Computed values

[HSE06] hydrogen interstitial (H_i) in the vicinity of the SiO2–4H-SiC(1-100) interface, 2.9 Å into the 4H-SiC from interface 1, bonded to 1 C + 1 Si at charge +1, bonded to 3 Si at charge -1 (remark: one site in one model; a metastable level; its depth differs with its charge; this method missed its lab check): E(0/-1) − E_V in terms of the 4H-SiC valence band edge = 1.32 eV, 0/-1 ionization level below the CBM of 4H-SiC = 1.81 eV, 0/-1 trap level above the valence band edge of amorphous SiO2 = 3.47 eV, energy from the 0/-1 transition level up to the amorphous SiO2 CBM = 4.00 eV